Formula; Space group; System; Functional; Result; experiment
orthorhombic VO₂; Pmn2₁; -; r2SCAN+U; D_calc 4.65 g/cm3; VO2 (P21/c): density = 4.65 g/cm³
triclinic Li₅Nb₂O₈; P1; -; r²SCAN; compression modulus 65 GPa; -
monoclinic Zr₂TiN₄; C2/m; -; r²SCAN; E_f -1.71 eV per atom; -
RhRu2O6; Pnnm; -; r²SCAN; net magnetic moment μ 0.00 μB per atom; -
monoclinic CuAu₂GeP₂; P2₁/c; -; r2SCAN+rVV10; "D_calc 9.09 g/cm3; energy above the convex hull of competing phases 59 meV per atom; atomisation energy per atom 3.90 eV per atom; total density of states (TDOS) at E_F 0.13 per eV per atom"; -
monoclinic SrCuAsF₇; P2₁/c; -; r²SCAN; "maximum local moment m_max 0.76 μB; magnetisation μ_0M 0.00 T; energy gain of the FM state over the most stable alternative spin configuration -1 meV per magnetic atom"; -
orthorhombic Cs₂CdGe₄; Pmmn; spin polarisation off; r²SCAN; calculated VBM–CBM gap 1.08 eV; -
hexagonal FeNi₆B₃; P6₃mc; double counting: fixed, bands: r2scan, kelvin: 600; r2SCAN+DMFT at 600 K with a fixed double counting, paramagnetic; "band gap of the paramagnetic state from DMFT 0.0 eV; largest PM-state long-lived site magnetic moment along one axis calculated with DMFT 1.13 μB; maximum root-mean-square z component of the instantaneous local moment in DMFT 1.98 μB"; -